{"formula": "Co-Ni compound Co5Ni", "sg": "P-62m", "xc": "PET-OMat-S (machine-learned potential)", "remark": "without LO-TO splitting", "top zone-centre optical mode [cm-1]": 274}